{"formula": "SrSc2TiO6", "sg": "Pmn21", "xc": "HSE06", "lattice constant a [Å]": 7.842, "lattice constant b [Å]": 5.639, "lattice constant c [Å]": 5.358}